Simulation summary

TPSS gives Na₂Au₂SeS₅ (C2, #5) (remark: doubtful) a mean electron effective mass of 0.62 m_e.